According to r²SCAN+rVV10, monoclinic Sr$_2$Pd in C2/m has a total magnetic moment per atom of 0.00 μ_B/atom.
According to HSE06, tetragonal Ag$_3$Ga$_3$SiSe$_8$ in P-4 has an atomic volume of 25.4 Å^3/atom.
At the HSE06 level, cubic PbHfO$_3$ in Pm-3m (carriers: holes) shows a HSE06 hole effective mass along the lightest direction of 0.50 m0, a HSE06 hole effective mass along the heaviest direction of 0.50 m0, an assured hole DOS mass m$_{dh}$ calculated with the HSE06 hybrid functional of 1.14 m0, a N$_v$*K* for holes (HSE06) of 3.4, an assured hole Fermi surface complexity factor (HSE06) of 3.4 and a smallest HSE06 direct gap between the top two valence bands near the band edge of 0.57 eV.
According to r²SCAN with the gap of HSE06, with independent particles, wurtzite-derived Zn$_3$MoN$_4$ has a maximum principal index of refraction at λ = 532 nm of 2.88.
According to G₀W₀@r²SCAN (with r²SCAN's spin-orbit coupling added), rhombohedral MgZrO$_3$ in R-3 has a calculated lowest direct energy gap at the G0W0 level including spin–orbit interaction of 7.02 eV and a calculated E$_g$,dir − E$_g$ (G0W0+SOC) of 0.01 eV.
At the evGW0 level, orthorhombic SrSnO$_2$ in Pmmn shows a calculated bandgap energy of 2.55 eV.
According to r2SCAN, monoclinic Th(TeO$_3$)$_2$ in P2$_1$/c has a Debye sound velocity of 2.18 km/s, a highest acoustic velocity v$_{max}$ over all propagation directions of 4.31 km/s, a minimum sound velocity over all directions of 1.60 km/s, a longitudinal acoustic impedance of the polycrystalline aggregate of 23.1 MRayl and a Cahill's glass limit of the phonon thermal conductivity at 300 K of 0.62 W/m·K.
At the r2SCAN level, GdRhTe in Pnma shows an atomic volume of 21.9 Å^3/atom.
At the r²SCAN+rVV10 level, rhombohedral Ca$_3$SnTe$_4$(01-18) surface in R-3m shows an IP of 4.48 eV.
At the HSE06 level, CuAu-type CuInS$_2$ shows a calculated bandgap energy of 1.13 eV. When CuInS2 (I-42d) is measured, the band gap is 1.56 eV.
At the HSE06 level, tetragonal KDySe$_4$ in P4/nbm (remark: 4f levels left out) shows a calculated E$_g$^dir of 2.20 eV and a calculated fundamental gap including spin–orbit effects of 1.20 eV.
At the r2SCAN level, hexagonal TaV$_2$W$_2$Si$_{10}$ in P6$_2$22 shows a ΔE$_f$ of -0.37 eV per atom.
At the r2SCAN level, rhombohedral MgZr$_4$C$_3$ in R-3m shows a density of 5.50 g/cc, a formation energy with respect to competing phases of 16 meV atom⁻¹, an atomisation energy per atom of 6.71 eV per atom and a DOS(E$_F$) of 0.30 per eV per atom.
At the r2SCAN level, tetragonal Pd$_7$SbAs$_2$ in I4/mmm shows an atomic volume of 16.6 Å^3/atom.
At the r²SCAN+rVV10 level, orthorhombic Cs$_2$Ag$_2$ZrSe$_4$ in C222 shows a total magnetic moment per atom of 0.00 μ_B/atom.
At the r²SCAN+rVV10 level, LiNbO3-type ZnSnO$_3$ in R3c shows a total magnetic moment per atom of 0.00 μ_B/atom.